crystal & symmetry & case & functional & modulus of rigidity (G) [GPa] & elastic modulus [GPa] \\
\hline
Pr5Th3S6 & R-3m & no spin & r2SCAN+rVV10 & 27.6 & 75 \\